DFT results

4H-SiC, Cu at the Si position (Cu_{Si}), 4H polytype, charge -1, spin 1, on the hexagonal site of Si, about C3v symmetry, nucleus: C with 4 Si at 1.88 to 1.90 Å, 4.76 Å from the atom with the most spin, mean of 6 alike
functional: DD-PBE0 on HSE06 geometries
remark: not fully relaxed
isotropic ¹³C hyperfine coupling a: 5.56 MHz
axial ¹³C hyperfine coupling b (A∥ = a + 2b): 1.99 MHz
net spin on the atom (in its Voronoi cell): 0.035 electrons

cubic C (Fd3̄m), vacancy–H complex (V_{C}–Hᵢ), charge 0, spin 3/2, about C3v symmetry, nucleus: C with 3 C at 1.49 Å, with the most spin, mean of 3 alike
functional: PBEsol on HSE06 geometries
remark: a state with opposed spins is lower; not HSE06's ground state
isotropic ¹³C hyperfine coupling a: 49.7 MHz
axial ¹³C hyperfine coupling b (A∥ = a + 2b): 22.1 MHz
net spin on the atom (in its Voronoi cell): 0.584 electrons